ligand redistribution HfF4(g) + BBr3(g) → HfBrF3(g) + BBr2F(g) by CCSD(T)//ωB97X-D3(BJ) (remark: not checked against measurements) → reaction enthalpy at 298 K -43.7 kJ/mol
the gas-phase protolysis Cu(P(CH3)3)(acac) + CH3OH → Cu(P(CH3)3)(CH3O) + Hacac, Hacac: acetylacetone (enol), acac: acetylacetonate by r2SCAN-D4//ωB97X-D3(BJ) (remark: the same calculation in ωB97M-V missed its lab check on transition metals' reaction enthalpies) → reaction enthalpy at 298 K 79.9 kJ/mol
gas-phase oxygen transfer Rh(hfac)(CO) + N2O → RhO(hfac)(CO) + N2, hfac: hexafluoroacetylacetonate by ωB97M-V//ωB97X-D3(BJ) (remark: this method missed its lab check on transition metals' reaction enthalpies) → reaction enthalpy at 298 K -143.6 kJ/mol, Gibbs energy of reaction at 100 °C and 1 bar -146.1 kJ/mol, Gibbs energy of reaction at 200 °C and 1 bar -146.8 kJ/mol, Gibbs energy of reaction at 300 °C and 1 bar -147.6 kJ/mol, Gibbs energy of reaction at 400 °C and 1 bar -148.4 kJ/mol
Cu(dmap)2 + H → Cu(CH3N(CH3)CH2CH(CH2)O)(dmap) + H2 abstraction channel in the gas phase, dmap: 1-dimethylamino-2-propoxide by PW6B95-D3(BJ)//ωB97X-D3(BJ) (remark: the same calculation in ωB97M-V missed its lab check on transition metals' reaction enthalpies; a species has a lower, rearranged form) → reaction enthalpy at 298 K -21.7 kJ/mol